Computed values

When NbAuAl (I4mm, tetragonal) is calculated with r²SCAN, the principal EFG component Vzz at the Nb site is 5.16 ×10²¹ V/m², the EFG asymmetry (Nb) is 0.00, the magnitude of the Nb quadrupole coupling constant is 39.9 MHz, the highest-frequency Nb NQR line is 6.65 MHz, the principal EFG component Vzz at the Al site is -1.04 ×10²¹ V/m² and the EFG asymmetry (Al) is 0.00.